First-principles data

Mg2SiTe2Se2 (space group Fmm2, orthorhombic) was studied in HSEsol+SOC (remark: doubtful: it includes the strain energy of another functional's geometry), where its excess enthalpy over a mechanical mixture of I-42m Mg2SiSe4 and I-42m Mg2SiTe4 equals 7.915 meV per atom.